{"formula": "MgHg2ZnS4", "sg": "Pmn21", "xc": "r2SCAN", "V/N [Å3/atom]": 23.4}